DFT results

monoclinic HfO2(001) between Ti3AlC(001) electrodes, added Nb atom (bonded to 4 O at 1.92 to 2.69 Å and 1 Al at 2.65 Å; 2.2 Å into the monoclinic HfO2(001) from the electrode's outer plane) at Nb on Hf's site (2.2 Å into the monoclinic HfO2(001) from the electrode's outer plane) in a stack
functional: DFT-r2SCAN
remark: one small model of the interface; the stack's own moments are left out
q<sub>Bader</sub>(Nb) in the ground state: 1.23 e
occupancy gain of the atom carrying the core hole (states within about ±1 eV of E<sub>F</sub>): 0.76

Nb at an W site in a-WSi<sub>2</sub>, site-averaged
functional: DFT-r2SCAN
remark: a learned potential made the glass
Bader charge of Nb: 0.91 e
V<sub>B</sub>(Nb): 13.4 Å^3
μ(Nb): 0 μ_B
nearest-neighbour distance from Nb: 2.51 Å